crystal	system	method	remark	mixing energy relative to isostructural BiSbS₃ and BiSbSe₃ sheets [meV/atom]
BiSbSeS₂	2D form	PBEsol+D3(BJ)	doubtful: it includes the strain energy of another functional's geometry	4.660
Bi₂Sb₂Se₅S	2D form	LDA	doubtful: it includes the strain energy of another functional's geometry	-1.766